the aqueous cleavage of the Si-O bond of Si(OSiH3)2(CH3)-OSiH3 (a cluster model of a low-k organosilicate) by HF with H3O⁺, 3 further explicit waters, etchant at 1 mol/L, its parts already together, direct path with no adduct by ωB97M-V/SMD//B3LYP-D4 (remark: this method missed its lab check) -> relative Gibbs energy of the pre-reactive complex (25 °C, separated reactants as zero) 32.6 kJ/mol, transition-state free energy at 25 °C for silicon–fluorine bond formation, silicon–oxygen bond cleavage and 3 hydrogen transfers, referenced to infinitely separated reactants 82.6 kJ/mol, free energy of the product complex with respect to the isolated reactants at 25 °C 21.7 kJ/mol
neutral Sn–O bond hydrolysis in Sn(OH)₃–OSn(OH)₃ (SnO₂ cluster model) in water, hydrolyzed in pure water, 3 more waters included explicitly by PBE0-D3(BJ)/SMD//B3LYP-D4 (remark: this method missed its lab check; includes the metal's uptake of water; the metal may hold too few waters; forms with a further bridge, which can be much lower, were left out) -> relative Gibbs energy of the pre-reactive complex (25 °C, separated reactants as zero) -63.2 kJ/mol, ΔG_TS relative to the free reactants for Sn–O bond scission at 25 °C -22.2 kJ/mol, free energy of the product complex with respect to the isolated reactants at 25 °C -30.7 kJ/mol
cleavage of the Si-N bond in Si(OH)₃-NH₂ (a Si3N4 model cluster) by aqueous F⁻, 1 M etchant, 4 more waters treated explicitly, associative channel by ωB97M-V/C-PCM//B3LYP-D4 (remark: this method missed its lab check) -> relative Gibbs energy of the pre-reactive complex (25 °C, separated reactants as zero) 6.0 kJ/mol, G_rel of the 1st TS (forming Si–F bond, 25 °C, zero at separated reactants) 40.9 kJ/mol, free energy of intermediate 1 (adduct) at 25 °C with respect to the separated reactants 24.7 kJ/mol, relative free energy of the second transition structure (H transfer) at 25 °C, with the sum of the isolated reactants set to zero 34.9 kJ/mol, Gibbs free energy of the second intermediate (adduct) relative to the separated reactants at 25 °C 16.6 kJ/mol, free energy of the H-transfer transition state TS3 relative to the isolated reactants at 25 °C 19.3 kJ/mol
aqueous cleavage of the In-O bond of In(OH)2(H2O)-OSn(OH)3 (a cluster model of an oxide of In, Ga, Zn or Sn, such as IGZO or ITO) by H2O2 (keeping its O-O bond), 3 additional explicit H₂O, etchant at 1 mol L⁻¹, path starting with binding of the new group at the metal center by PBE0-D3(BJ)/SMD//B3LYP-D4 (remark: this method missed its lab check; includes the metal's uptake of water; the metal may hold too few waters; forms with a further bridge, which can be much lower, were left out) -> relative Gibbs energy of the pre-reactive complex (25 °C, separated reactants as zero) -57.1 kJ/mol, G_rel of the 1st TS (forming In–O bond, 25 °C, zero at separated reactants) -46.2 kJ/mol, ΔG for forming the first intermediate, with the bond unbroken and a new non-water ligand on the metal, from the separate reactants at 25 °C -58.5 kJ/mol, relative Gibbs energy of TS2 (2 H transfers, 25 °C, separated reactants = 0) -53.2 kJ/mol, ΔG(separated reactants → Int2) at 25 °C, with the bond still intact and a new ligand other than water on the metal -62.1 kJ/mol, ΔG‡ for In-O bond cleavage via TS3 measured from the separated reactants at 25 °C -27.3 kJ/mol
the aqueous cleavage of the Si-Ge bond of SiH2(GeH3)-GeH3 (a cluster model of SiGe) by HF2⁻, 3 further explicit waters, etchant at 1 mol/L, associative path by r²SCAN-D4/SMD//B3LYP-D4 (remark: this method missed its lab check) -> relative Gibbs energy of the pre-reactive complex (25 °C, separated reactants as zero) 28.9 kJ/mol, G_rel of the 1st TS (forming Si–F bond, 25 °C, zero at separated reactants) 56.0 kJ/mol, free energy of intermediate 1 (adduct) at 25 °C with respect to the separated reactants 53.7 kJ/mol, ΔG(IM2) relative to isolated reactants (bond cleaved, new group on central atom, T = 25 °C) 76.2 kJ/mol, ΔG‡ of TS3 for Si–F formation with H transfer at 25 °C, measured from the separated reactants 76.6 kJ/mol, Gibbs energy at 25 °C of the third reaction intermediate (bond broken, new group bonded to the center) minus that of the separated reactants 74.2 kJ/mol
hydrolytic cleavage of the Si-Si bond of SiH₂(OH)-SiH(SiH₃)₂ in liquid water (cluster model for Si), 3 additional explicit water molecules, pure water, direct pathway without an adduct by ωB97M-V/C-PCM//B3LYP-D4 (remark: this method missed its lab check) -> relative Gibbs energy of the pre-reactive complex (25 °C, separated reactants as zero) 15.7 kJ/mol, G_TS1 − ΣG(isolated reactants) at 25 °C (forming Si–O and breaking Si–Si with H transfer) 91.3 kJ/mol, G(intermediate) − G(separated reactants) at 25 °C (bond broken, new group on the center) 65.3 kJ/mol, relative free energy of the second transition structure (H transfer) at 25 °C, with the sum of the isolated reactants set to zero 64.5 kJ/mol, free energy of the product complex with respect to the isolated reactants at 25 °C -79.2 kJ/mol
F⁻ attack on Si(OH)₃-H in water with cleavage of the Si–H bond, 1 M etchant, 3 more waters treated explicitly, associative channel by LC-ωPBE-D3(BJ)/SMD//B3LYP-D4 (remark: this method missed its lab check) -> relative Gibbs energy of the pre-reactive complex (25 °C, separated reactants as zero) 14.1 kJ/mol, G_rel of the 1st TS (forming Si–F bond, 25 °C, zero at separated reactants) 45.1 kJ/mol, free energy of intermediate 1 (adduct) at 25 °C with respect to the separated reactants 37.0 kJ/mol, G_rel(TS2) at 25 °C (Si–H bond rupture, isolated reactants = 0) 83.2 kJ/mol, ΔG(IM2) relative to isolated reactants (bond cleaved, new group on central atom, T = 25 °C) 59.2 kJ/mol, free energy of the product complex with respect to the isolated reactants at 25 °C -50.1 kJ/mol
aqueous cleavage of the Si-N bond of Si(OSi(OH)3)(OH)2-NHSiH3 (a cluster model of nitride with silica on it) by water, extra explicit H2O: 3, medium: pure water, mechanism: associative by ωB97M-V/SMD//B3LYP-D4 (remark: this method missed its lab check) -> relative Gibbs energy of the pre-reactive complex (25 °C, separated reactants as zero) 3.2 kJ/mol, G_rel of the 1st TS (forming Si–O bond, 25 °C, zero at separated reactants) 74.3 kJ/mol, free energy of intermediate 1 (adduct) at 25 °C with respect to the separated reactants 68.8 kJ/mol, Gibbs free energy of the second intermediate (adduct) relative to the separated reactants at 25 °C 18.7 kJ/mol, ΔG‡ for Si-N bond cleavage via TS3 measured from the separated reactants at 25 °C 20.1 kJ/mol, free energy of the product complex with respect to the isolated reactants at 25 °C -24.5 kJ/mol
the aqueous cleavage of the B-O bond of [B(OH)F2-OSiH3]⁻ (a cluster model of borosilicate glass) by HF with H3O⁺, 3 further explicit waters, etchant at 1 mol/L, its parts already together, dissociative path by ωB97M-V/SMD//B3LYP-D4 (remark: this method missed its lab check) -> relative Gibbs energy of the pre-reactive complex (25 °C, separated reactants as zero) -3.7 kJ/mol, Gibbs energy of the first transition state relative to the separated reactants (B-O breaks and 2 H transfers, 25 °C) 38.2 kJ/mol, ΔG of INT relative to isolated reactants at 25 °C (bond broken, vacated site empty) 34.3 kJ/mol, free energy of the product complex with respect to the isolated reactants at 25 °C -18.1 kJ/mol
Si-C bond breaking by F⁻(aq) in SiCN modeled as a Si(NH₂)₃-CH₂SiH₃ cluster, 1 M etchant, 3 more waters treated explicitly, associative channel by DLPNO-CCSD(T)/CBS//B3LYP-D4 plus ωB97M-V/SMD solvation (remark: this method missed its lab check) -> relative Gibbs energy of the pre-reactive complex (25 °C, separated reactants as zero) 29.7 kJ/mol, G_rel of the 1st TS (forming Si–F bond, 25 °C, zero at separated reactants) 78.5 kJ/mol, Gibbs energy of the addition intermediate at 25 °C measured from the isolated reactants 62.6 kJ/mol, ΔG_TS2 relative to the free reactants (Si-C breaking with H transfer, T = 25 °C) 148.9 kJ/mol, free energy of the product complex with respect to the isolated reactants at 25 °C -41.6 kJ/mol
H₃O⁺-assisted hydrolysis of Si(CH₃)₃–OSiH₃ (a cluster mimicking low-k organosilica) at the Si–O bond in water, 3 additional explicit water molecules, 1 M etchant, direct pathway without adduct formation by PBE0-D3(BJ)/SMD//B3LYP-D4 (remark: this method missed its lab check; probably too high, as the hydronium must stay beside the bond) -> relative Gibbs energy of the pre-reactive complex (25 °C, separated reactants as zero) 32.9 kJ/mol, Gibbs energy of activation Δ‡G at 25 °C referenced to the separated reactants (Si–O bond making and breaking, 2 hydrogen transfers) 98.8 kJ/mol, free energy of the product complex with respect to the isolated reactants at 25 °C 43.2 kJ/mol
Si-O bond breaking by OH⁻ (aqueous, SiO_xN_y cluster model Si(NH₂)₃-OSiH₃), 1 M etchant, 3 more waters treated explicitly, associative channel by DLPNO-CCSD(T)/CBS//B3LYP-D4 plus ωB97M-V/SMD solvation (remark: this method missed its lab check) -> relative Gibbs energy of the pre-reactive complex (25 °C, separated reactants as zero) 34.8 kJ/mol, first transition-state free energy with respect to infinitely separated reactants (silicon–oxygen bond formation and hydrogen transfer, 25 °C) 72.2 kJ/mol, Gibbs energy of the addition intermediate at 25 °C measured from the isolated reactants 21.2 kJ/mol, G_rel(TS2) at 25 °C (Si–O bond rupture, isolated reactants = 0) 49.2 kJ/mol, free energy of the product complex with respect to the isolated reactants at 25 °C -8.7 kJ/mol